Formula	Space group	Case	Functional	Shortest Gd–N separation, defect charge +1 [Å]	Gd off-site displacement, q = +1 [Å]	Shortest Gd–N separation, defect charge 0 [Å]	Gd off-site displacement, q = 0 [Å]
monoclinic ordered Ga₀.₁₂₅Al₀.₈₇₅N	Cm	Al-site Gd, alloy with ordered site occupancy, 2a crystallographic site with 4 adjacent nitrogen atoms, 1.90 Å away on average	HSE	2.18	0.17	2.18	0.05